P21/c HfO2 with 3.12% of the cations replaced by Sc and 3.12% by P, fully relaxed Hf30ScPO64 supercell, one special quasi-random structure
functional: DFT (LDA)
remark: not checked against measurements
energy relative to the polar Pca21 phase: -46.3 meV per formula unit

CHF3 adsorbed on amorphous HfO2 with 6.7 F per nm², coverage 0.84 per nm², intact
functional: HSE06-D3//r2SCAN+rVV10
remark: not checked against measurements; one small patch, and a learned potential made the glass; the surface is metastable, as it has a lower form
adsorption energy (negative if bound): -0.54 eV